| Formula | Case | Theory | Remark | Calculated change in the band gap on doping (between the host-like band edges) [eV] |
|---|---|---|---|---|
| SnO2:I (P42/mnm, 2.08% of the O sublattice, [I] = 1.1×10²¹ cm⁻³) | neutral dopant superlattice, lattice fixed at the undoped r2SCAN value, C_s site, without SOC | HSE06 on r2SCAN geometries | this method missed its lab check; another form is close in energy, and other methods may prefer it | 0.025 |